DFT-r2SCAN predicts that the interstitial-substitutional C-P pair (P on the Mo site) in Mo (Im-3m) (108-site supercell) has a C–P interatomic distance (most energetically favourable geometry identified) of 1.76 Å.